DFT results

When FeReN2 in P-6m2 is calculated with r²SCAN, the gain of a non-collinear order over the lowest collinear one is 0.0 meV per magnetic atom, the gain of a non-collinear order with the crystal held is 0.0 meV per magnetic atom, the gain of a non-coplanar order over the lowest flat or collinear one is 0.0 meV per magnetic atom, the gain of the lowest order found, collinear or not, over the try's own is 0.0 meV per magnetic atom, the net moment per magnetic atom with spins free to turn is 3.18 μB and the magnetisation with spins free to turn is 0.85 T.
When Mn5Fe2S8 in P-42m is calculated with r²SCAN, the calculated band gap is 0.3 eV.
We ran PBE on RbLu2F7 in Fd-3m and found that its volume is 16 Å³/atom.
When CsCuBr3 in I4/mmm is calculated with HSEsol, the calculated least direct gap is 0.70 eV, the density is 4.83 g/cm³ and the energy above competing phases is 19 meV/atom.